{"formula": "WAsBr", "sg": "P6_3mc", "case": "ultrathin sheet, 1 layer", "xc": "optB88-vdW", "remark": "doubtful", "E_vac − E_CBM [eV]": 5.05}